First-principles data

## RhPt2Cu (space group P4/mmm)
r2SCAN results
electrons per atom (filled shells, Rh 4d): 8.3
band centre from the Fermi level (filled shells, Rh 4d): -2.38 eV
electrons per atom (filled shells, Pt 5d): 8.9
band centre from the Fermi level (filled shells, Pt 5d): -3.59 eV
electrons per atom (filled shells, Cu 3d): 9.7
band centre from the Fermi level (filled shells, Cu 3d): -2.42 eV